AsGa3In3P2Sb3 in P1 by DFT-HSE06 (remark: doubtful: it includes the strain energy of another functional's geometry) → energy of mixing from In3Ga3P2Sb4 and In3Ga3P2As4 in the C222 structure 7.536 meV/atom
As2Ga3In3P2Sb2 in C2 by BEEF-vdW (remark: doubtful: it includes the strain energy of another functional's geometry) → energy of mixing from In3Ga3P2Sb4 and In3Ga3P2As4 in the C222 structure 7.050 meV/atom